{"formula": "YPd2Zn", "sg": "P63/mmc", "xc": "DFT-HSE06", "remark": "doubtful: it includes the strain energy of another functional's geometry", "ΔE relative to Pmma [meV per atom]": -136.1}
{"formula": "MoPd", "sg": "Pm-3m", "xc": "DFT-HSE06", "remark": "doubtful: it includes the strain energy of another functional's geometry", "ΔE relative to Pmma [meV per atom]": 577.4}
{"formula": "FeMn", "sg": "R-3m", "xc": "LDA (VWN)", "remark": "not the ground state; doubtful: it includes the strain energy of another functional's geometry", "ΔE relative to Pmma [meV per atom]": 98.96}
{"formula": "germanium selenide", "sg": "P63/mmc", "xc": "DFT-HSE06", "remark": "doubtful: it includes the strain energy of another functional's geometry", "ΔE relative to Pmma [meV per atom]": 146.1}
{"formula": "LaZrNO2", "sg": "I212121", "xc": "DFT-PBEsol", "ΔE relative to Pmma [meV per atom]": -147.7}
{"formula": "Pd2CuSn", "sg": "Pmmn", "xc": "DFT (LDA)", "remark": "doubtful: it includes the strain energy of another functional's geometry", "ΔE relative to Pmma [meV per atom]": -56.34}
{"formula": "MoAg", "sg": "Pm-3m", "xc": "RPA@r²SCAN", "ΔE relative to Pmma [meV per atom]": 437.0}
{"formula": "Ti2AuAg", "sg": "I4/mmm", "xc": "AM05", "remark": "doubtful: it includes the strain energy of another functional's geometry", "ΔE relative to Pmma [meV per atom]": 108.6}
{"formula": "TaRh", "sg": "P21/m", "xc": "r²SCAN-L", "remark": "doubtful: it includes the strain energy of another functional's geometry", "ΔE relative to Pmma [meV per atom]": 1.09}